We ran PET-OMAD-S (machine-learned potential) on As4Hf3Rh4Ti in P-43m, no. 215 and found that its atomic volume is 17.7 Å³ per atom.
When Co3MoRu3Ti in P4mm, no. 99 is calculated with rVV10, the atomic volume is 13.2 Å³ per atom.
We ran r2SCAN+SOC on AgAu2LaPd2 in Imm2, no. 44 and found that its atomic volume is 19.3 Å³ per atom.
When Nb2W3Mo4 in P-3m1 is calculated with HISS, the atomic volume is 15.9 Å³ per atom.